First-principles data

Crystal, System, Functional, Remark, "ΔE_seg for the lowest-energy segregation site, bulk RuAl substitutional reference (negative = attractive) [eV]"
Mg substituting for Ru at the Σ5 (310)[001] symmetric tilt grain boundary in CsCl-type RuAl, one solute atom per 0.84 nm², DFT (PBEsol), not checked against measurements, -1.16